Calculated properties

intermetallic CaPd₂Zn in R3̄m by DFT-r2SCAN => DOS at E_F 0.35 per eV per atom
Zr6Co5Ru in Cmmm by DFT-r2SCAN => average Bader volume of Zr 14.2 Å^3, average Bader volume of Co 18.4 Å^3, average Bader volume of Ru 23.0 Å^3
Tl(H₂S)(SH) in P1̄ by r2SCAN+rVV10 => electron density-of-states effective mass 1.2 m_e, effective conduction band density of states (300 K) 3.2e+19 cm^-3, spacing of the two lowest CBs 0.80 eV, hole effective mass m_h* 1.4 m_e, m_dh* 2.5 m_e, hole effective density of states (Nv) at 300 K 9.6e+19 cm^-3
intermetallic Ca₆Ag₅Au in Cmmm by DFT-r2SCAN => calculated electronic band gap 0.00 eV
CsPmSiO₄ in P2₁/m by r2SCAN shifted to the HSE06 gap => refractive index along c* at a wavelength of 589 nm 1.72, b-axis refractive index at 589 nm 1.72, n (E ∥ a, λ = 589 nm) 1.75
Cu₂Sc₂Ge₄O₁₃ in P2₁/m by r2SCAN shifted to the HSE06 gap => refractive index in the long-wavelength limit 1.78, ε_∞ 3.16, refractive index at a wavelength of 589 nm 1.80, birefringence Δn at long wavelengths 0.077, birefringence value (Δn) at λ = 589 nm 0.086, Abbe number 44
Ca3HfPd4 in P4/mmm by DFT-r2SCAN => reflectance at 450 nm 45 %, reflectance at 550 nm 61 %, reflectance at 633 nm 71 %, reflectance at 650 nm 72 %
intermetallic SrLaGa₄ in Immm by DFT-r2SCAN => modulus of rigidity (G) 47.1 GPa, Young's modulus 112 GPa, Poisson's ratio ν 0.19, D_calc 5.67 g/cm3, K 58.8 GPa, universal elastic anisotropy index 0.15
Ag2RuF6 in P42/mnm by DFT-r2SCAN => heat of formation -1.67 eV atom⁻¹
Na₂NiV₂O₄F₆·2H₂O in P2₁/c by r2SCAN+U => m_e* along c 4.2 m_e, electron effective mass along the a axis 9.9 m_e, electron mass parallel to the b-axis 19 m_e
Co₃CuN (cobalt copper nitride) in Pm3̄m by DFT-r2SCAN => K 214 GPa
intermetallic Hf₅AlSn₂ in I4/mcm by DFT-r2SCAN => average Bader volume of Hf 18.0 Å^3, average Bader volume of Al 21.0 Å^3, average Bader volume of Sn 28.4 Å^3